| Compound | Symmetry | System | Functional | Remark | Result |
|---|---|---|---|---|---|
| gas-phase dissociation TaMeCl → TaCl + CH3 | - | - | ωB97M-V//ωB97X-D3(BJ) | not checked against measurements; includes a large, rough spin-orbit shift; a ground state's spin is unsure | bond cleavage energy at 0 K 2.88 eV |
| In-doped Si3Ge (P-4m2, 1.5×10²¹ cm⁻³, 12.5% of Ge sites substituted) | - | periodically doped ordered alloy, neutral impurities, r2SCAN cell parameters from before doping, excluding SOC | DFT-r2SCAN | not checked against measurements | VBM energy of the doped crystal relative to the pristine VBM, after alignment at the host cores 0.288 eV; spectral weight retained by the valence band edge 85 %; atom-projected weight of In at the valence band edge EV 10 %; host-core-aligned shift of the conduction band minimum (CBM) with doping 0.110 eV; retained spectral weight at the conduction band minimum (CBM) 96 %; fraction of the conduction band edge state on indium 5.9 % |
| amorphous Al2O3 with 7.2 OH/nm² | - | reaction O-H* + MoCl5 → O-MoCl4* + HCl at a full inhibitor layer of isopropanol (bound by iPrOH + OH* → C3H7O* + H2O; 3.6 per nm²), less one molecule per cell,, surface cell area 1.11 nm², p = 10 Pa | transition-state theory on rev-vdW-DF2//r²SCAN+rVV10 | not checked against measurements; one patch of a glass that a learned potential made; the slab has a lower form; with estimated vibrations | log k (base 10, k in s⁻¹) for the surface reaction from the adsorbed state at 400 °C 7.8 |
| gaseous ZrF(OH) | - | name: fluoro(hydroxo)zirconium | ωB97M-V//ωB97X-D3(BJ) | not checked against measurements; a ground state's spin is unsure | adiabatic ionization potential 6.58 eV; vertical EA 0.79 eV; adiabatic electron affinity 0.88 eV |
| gas-phase reaction AlMe3(PMe3) → AlMe3 + PMe3 | - | - | ωB97M(2)//PBE0-D3(BJ) | this method missed its lab check | bond strength as the dissociation enthalpy at T = 298 K 84.7 kJ/mol |
| gas-phase reaction Hf(OtBu)4 + H2S → Hf(OtBu)3(SH) + tBuOH | - | - | transition-state theory on PBE0-D3(BJ) | not checked against measurements; the saddle lies below the separated products; the barrier from the reactants' complex may be much higher | log10(k′/s⁻¹), with k′ the pseudo-first-order rate constant at 100 Pa co-reactant and 200 °C -0.2; log10(k′/s⁻¹), with k′ the pseudo-first-order rate constant at 100 Pa co-reactant and 300 °C -0.1; log10(k′/s⁻¹), with k′ the pseudo-first-order rate constant at 100 Pa co-reactant and 400 °C -0.1 |
| Sb-doped SiGe (F-43m, 2.2×10²⁰ cm⁻³, 0.926% of Ge sites substituted) | - | periodically doped ordered alloy, neutral impurities, r2SCAN cell parameters from before doping, excluding SOC | DFT-r2SCAN | not checked against measurements | penetration of the Fermi level into the rigid conduction band of the undoped host filled with as many electrons 0.105 eV; Fermi-level density of states N(EF) for the same number of electrons in rigid host bands 3.1e+21 per eV per cm³ |
| tetragonal (P42/nmc) ZrO2 with Ba on 6.25% of the cation sites and compensating vacancies on 3.12% of the O sites | - | clamped to the polar phase's (111) plane at +2% biaxial strain, in its own lowest orientation, one quasi-random Zr30Ba2O62 cell | r²SCAN+rVV10 | the tetragonal cell is distorted, and is tetragonal only on average | cell volume divided by the number of cation sites 34.98 Å3; σin-plane, mean (+ tensile, − compressive) 4.5 GPa |
| GaSb | F-43m | slip by 1/2[1-10] on (111), in the shuffle set, under 2% tensile biaxial strain in the plane | LDA on r²SCAN geometries | not checked against measurements | unstable stacking fault energy γ_usf with relaxation only normal to the slip plane 944 mJ/m² |
| dissociation of InCl2(NC4H8) into InCl(NC4H8) and Cl in the gas phase | - | ligand: pyrrolidino | ωB97M-V//ωB97X-D3(BJ) | not checked against measurements | bond cleavage energy at 0 K 3.64 eV |
| amorphous H12Si108 (a-Si:H, 10 at.% H) | - | reaction Si-Si + H2O → Si-OH + H-Si of one molecule with one Si-Si bond, attack on Si bonded to 4 Si at one representative 2.35 Å bond, displacing Si bonded to 4 Si at 98°, 100° and 102° to the breaking bond | r²SCAN on r²SCAN+rVV10 geometries | not checked against measurements; a learned potential made the glass; some cells of the glass have a lower form | reactant complex energy with respect to the isolated molecule and the empty glass 1.32 eV |
| monoclinic hafnia | - | titanium incorporated on the hafnium sublattice (TiHf), M_tot = 1 μ_B at q = +1, M_tot = 0 μ_B at q = 0 | DFT-HSE06 | from an extrapolated curve; such values missed their lab check | structural relaxation energy of the q = +1 state from the atomic positions of the q = 0 state 1.07 eV; mean number of phonons emitted (Huang–Rhys factor) on relaxing in charge state +1 from the charge 0 geometry 30 |
| gaseous Mo(C6H6)2 | - | name: bis(benzene)molybdenum | ωB97M-V//ωB97X-D3(BJ) | not checked against measurements | IP_vert 5.25 eV; adiabatic ionization potential 5.28 eV |
| the reaction CH2CH* → CH2C* + H* on Al/Ir-terminated IrAl(110) | - | - | optB88-vdW//rev-vdW-DF2 | not checked against measurements | reaction energy with each species adsorbed separately -0.02 eV |
| ion-pair production in the gas phase (e + ZrCl4(NH3) → NH3⁺ + ZrCl4⁻ + e) | - | - | ωB97M-V//ωB97X-D3(BJ) | not checked against measurements | thermodynamic energy threshold E_thr at 0 K 9.38 eV |
| beta-gallium(III) oxide | C2/m, no. 12 | lithium–hydrogen defect pair (Li(Ga)–H(i)), charge -1, at a 4-fold site of Ga, Cs symmetry, atom: the defect's Li, with 4 O and 1 H as neighbours | DFT-r2SCAN | - | Einstein frequency along the stiffest axis (all other atoms fixed) 632 cm-1; middle principal Einstein frequency of the atom with the rest of the lattice held fixed 525 cm-1; Einstein wavenumber along the softest principal axis (all other atoms fixed) 384 cm-1 |
| bare Cu(111) | - | reaction C2H5O* → C2H5* + O* at a full inhibitor layer of ethanol (bound by EtOH → C2H5O* + ½ H2; 4.7 per nm²), 1.48 nm² cell | transition-state theory on r²SCAN+rVV10 | this method missed its lab check on layers' densities and losses; with estimated vibrations | log10(A/s⁻¹) for the forward reaction at 250 °C 13.8; log10 of the forward reaction rate constant in s⁻¹, T = 250 °C -2.8 |
| Si(001)-(2×1):H surface, apart from the reacting sites | - | reaction SnH4(g) → SnH3* + H* (dissociative adsorption) at neighbouring atoms of two dimers in one row (bare Si and bare Si), surface supercell of 2.36 nm² | rev-vdW-DF2//r²SCAN+rVV10 | not checked against measurements | adsorption energy before reaction (negative if bound) -0.58 eV; overall reaction energy, from the separated reactants to the product -2.75 eV |
| Mg-substituted m-phase Hf0.5Zr0.5O2 (P21/c) with a Mg cation fraction of 3.12% and a compensating O-vacancy fraction of 1.56% | - | εxx = εyy = -2% referred to the polar phase's (001) plane, this phase's own lowest-energy orientation, one SQS realization, Zr16Hf15MgO63 | DFT-PBEsol | not checked against measurements | orientationally averaged static dielectric constant, clamped cell 18.2; strain-clamped static relative permittivity normal to the film, longest cell axis out of plane and unique twofold axis in plane 15.6; mean high-frequency relative permittivity 5.09; lowest principal low-frequency permittivity at constant strain, electronic plus ionic 15.3; intermediate principal static dielectric constant at constant strain 19.1; largest principal static relative permittivity ε^S 20.1 |
| hydroxylated monoclinic ZrO2(-111), with 4.5 bridging OH per nm² | - | band of the bend of OH bonded to two Zr (the higher in wavenumber of 2 such; 6 modes per cell), 1.3 nm² cell | DFT-PBEsol | not checked against measurements | IR band intensity per simulation cell (electric field along the surface normal) 85 km/mol |
| gaseous SnMe2(OMe) | - | name: methoxodimethyltin | ωB97X-D3(BJ) | - | smallest tin–carbon internuclear separation (central atom to ligand) 2.144 Å; largest Sn–C separation between centre and ligand 2.156 Å; Sn–O distance 1.984 Å; bond angle ∠(C–Sn–C) 111 degrees; minimum bond angle θ(C–Sn–O) 101 degrees; largest angle subtended at Sn by C and O 105 degrees |
| structurally distorted (100)-oriented cubic TaN with a bare surface | - | O atom (in OH; bonded to H, and to Ta of the surface) of reacted H2O (split into OH (on Ta) and H (on N)), adsorbed at a surface density of 0.65 × 10¹⁴ per cm² | PBEsol ΔSCF on r²SCAN+rVV10 geometries | not checked against measurements; the thin slab distorts; the surface is metastable, as it has a lower form; the slab is probably too thin, so it may be 0.4 eV off; other products may be lower | oxygen 1s core-electron binding energy shift (ΔCEBE) from O bonded to 2 H in gaseous H2O, after addition of the work function of the surface without adsorbate -4.91 eV |
| 3C-SiC:N (F-43m, 1.56% of Si sites, [N] = 7.6×10²⁰ cm⁻³) | - | periodic doping, neutral charge state, lattice vectors held at pristine r2SCAN values, 3m symmetry at the dopant, SOC off | DFT-r2SCAN | not checked against measurements | calculated mean energy of the majority-spin N p level in the gap (above the valence band edge) 1.00 eV; calculated bottom of the majority-spin N p level in the gap (above the valence band edge) 0.81 eV; calculated top of the majority-spin N p level in the gap (above the valence band edge) 1.08 eV; majority-spin N p gap-state occupancy 100 %; share on N of the majority-spin N p level in the gap 36 % |
| the aqueous cleavage of the Si-O bond of Si(OH)3-OSiH3 (a cluster model of SiO2) by water (helped by H2PO4⁻) | - | 3 further explicit waters, etchant at 1 mol/L, an alternative to the lowest path found, associative path | ωB97M-V/SMD//B3LYP-D4 | this method missed its lab check | free energy of activation ΔG_act (25 °C, max. rise from reactants or any prior minimum) 66.5 kJ/mol |